Calculated properties

HfO2, recoiling Hf atom, monoclinic baddeleyite structure, axes a < b < c, β = 99°, bonded to 7 O, 192-atom cell at 0 K, kicked about 3° off [-100], 46° from pointing at a bonded neighbour, on a line that passes 0.9 Å from the O atom 3.4 Å ahead, one trajectory after a recoil of 46.9 eV by r²SCAN (remark: not checked against measurements) -> stored defect energy after relaxation 11.92 eV
α-cristobalite SiO2(101) with OSiMe3 and OH coverages of 2.4 and 2.4 nm⁻², C atom (in C5H5F3O2; bonded to 3 H and C) of reacted trifluoroacetylacetone (enol) (turned into C6H8F3O2 (with CH3 from the slab, on Si)), coverage 0.61 per nm² by r²SCAN ΔSCF on r²SCAN+rVV10 geometries (remark: its lab check passed, but had no case like this; one of several forms of this termination; other products may be lower) -> C 1s core ionization energy (relative to the vacuum level of the surface with no adsorbate, calibrated using one experimental peak) 290.16 eV
alpha-aluminum oxide [R-3c], Pt_i, net spin 0 μB at charge +4 and 1 μB at charge +3 by DD-r²SCAN (remark: the same atoms are lower as another defect; an unsure charge correction; such values missed their lab check) -> energy released on relaxing charge state +4 from the equilibrium geometry of charge state +3 to its own 1.85 eV, mean number of phonons emitted (Huang–Rhys factor) on relaxing in charge state +4 from the charge +3 geometry 23, energy of the effective phonon mode at charge +4, 1D configuration coordinate for the +4/+3 transition 73 meV, energy released on relaxing charge state +3 from the equilibrium geometry of charge state +4 to its own 1.93 eV, mean number of phonons emitted (Huang–Rhys factor) on relaxing in charge state +3 from the charge +4 geometry 27, energy of the effective phonon mode at charge +3, 1D configuration coordinate for the +4/+3 transition 67 meV
aluminum nitride (AlN), S_N-V_N associate, charge -1, spin 1/2, about C1 symmetry, nucleus: S with 4 Al at 2.21 to 2.33 Å, part of the defect, 3.46 Å from the atom with the most spin by PBEsol on HSE06 geometries (remark: the sign means little, as η is near 1) -> ³³S nuclear quadrupole coupling constant -3.32 MHz
ruthenium (Ru) [P6_3/mmc], random distribution of Sn on the Ru sublattice, 6.2 per 100 lattice sites by PBEsol -> RMS atomic displacement from lattice sites 0.07 Å, max. principal strain vs. ideal crystal of equal volume, any cell, ±2 % points 0.5 %
an adlayer of atomic Cl on Rh(100), 1.16 nm² cell by rev-vdW-DF2 -> WF at 10.3 per nm² 5.65 eV, q_Bader per adsorbate (average, 10.3 nm⁻²) -0.34 e, WF at 13.8 per nm² 5.70 eV, q_Bader per adsorbate (average, 13.8 nm⁻²) -0.22 e